| compound | symmetry | method | remark | result |
|---|---|---|---|---|
| Bi$_{2}$Se$_{3}$O$_{10}$(11-1) grown on AlSb(110) | - | r²SCAN+rVV10 with HSE06 band edges | - | valence band offset (Bi$_{2}$Se$_{3}$O$_{10}$ relative to AlSb) -3.01 eV; conduction band offset (Bi$_{2}$Se$_{3}$O$_{10}$ relative to AlSb) 0.124 eV |
| Ge(110)/SnO$_{2}$(100) | - | r²SCAN+rVV10 | - | work of separation 1.40 J/m²; shortest interatomic distance across the interface 1.84 angstrom; interfacial dipole energy -1.18 eV |
| SnTe(100)/SiC(100) (F-43m), fit 2 | - | r²SCAN+rVV10 | - | work of separation 3.15 J/m²; shortest interatomic distance across the interface 2.18 angstrom; interfacial dipole energy -0.523 eV |
| barium tantalum oxide (Ba$_{3}$Ta$_{4}$O$_{12}$) | Im-3m | r2SCAN | - | K$_{0}$ 204 GPa |
| Ir(111)/CuAlO$_{2}$(01−12) | - | r²SCAN+rVV10 with HSE06 band edges | - | electron injection barrier 2.15 eV |
| MgCN$_{2}$(01-12)/AgLaOS(001), fit 2 | - | r²SCAN+rVV10 | - | shortest interatomic distance across the interface 2.24 angstrom; interfacial dipole energy -0.00206 eV |
| Pnma TiSi(210) on Cmcm SnSe(010) | - | r²SCAN+rVV10 | this method failed a lab check: work of separation | work of separation 0.718 J/m² |
| CaS(100) grown on BaO(100) | - | r²SCAN+rVV10 with HSE06 band edges | - | valence band offset (CaS relative to BaO) 1.05 eV; conduction band offset (CaS relative to BaO) 1.22 eV |
| Fm-3m Ag(100) on I4/m Ba2CaWO6(001) | - | r²SCAN+rVV10 | - | shortest interatomic distance across the interface 2.54 angstrom; interfacial dipole energy 1.37 eV |
| Ti$_{5}$Si$_{4}$(101) deposited on Ba$_{2}$HfS$_{4}$(001), fit 2 | - | r²SCAN+rVV10 with HSE06 band edges | this method failed a lab check: a barrier's change between two metals on one substrate | electron injection barrier -1.07 eV; hole injection barrier 2.70 eV |
| BaS(100)/SrTiO$_{3}$(100) | - | r²SCAN+rVV10 | - | work of separation 0.666 J/m²; shortest interatomic distance across the interface 2.46 angstrom; interfacial dipole energy -0.728 eV |
| Xe(100) grown on Ba$_{2}$ZnAs$_{2}$(010) | - | r²SCAN+rVV10 with HSE06 band edges | - | valence band offset (Xe relative to Ba$_{2}$ZnAs$_{2}$) -5.32 eV; conduction band offset (Xe relative to Ba$_{2}$ZnAs$_{2}$) 0.533 eV |